{"formula": "the gas-phase abstraction WO2Cl2 + H → WO2Cl + HCl", "xc": "ωB97X-D3(BJ)", "Hirshfeld charge q(W) in the first product [e]": 0.77, "length of the newly formed H–Cl bond in the second product [Å]": 1.28, "Mayer bond order of the new H-Cl bond in the second product": 0.99}
{"formula": "abstraction reaction WBr₅ + SiH₃ → WBr₄ + SiH₃Br in the gas phase", "xc": "ωB97X-D3(BJ)", "Hirshfeld charge q(W) in the first product [e]": 0.36, "length of the newly formed Si–Br bond in the second product [Å]": 2.21, "Mayer bond order of the new Si-Br bond in the second product": 1.13, "Hirshfeld (stockholder) charge on the second product's Si atom [e]": 0.31}
{"formula": "the gas-phase abstraction WCl6 + SiH3 → WCl5 + SiH3Cl", "xc": "ωB97X-D3(BJ)", "Hirshfeld charge q(W) in the first product [e]": 0.51, "length of the newly formed Si–Cl bond in the second product [Å]": 2.05, "Mayer bond order of the new Si-Cl bond in the second product": 1.13, "Hirshfeld (stockholder) charge on the second product's Si atom [e]": 0.34}
{"formula": "the gas-phase abstraction WCl5 + SiH3 → WCl4 + SiH3Cl", "xc": "ωB97X-D3(BJ)", "Hirshfeld charge q(W) in the first product [e]": 0.48, "length of the newly formed Si–Cl bond in the second product [Å]": 2.05, "Mayer bond order of the new Si-Cl bond in the second product": 1.13, "Hirshfeld (stockholder) charge on the second product's Si atom [e]": 0.34}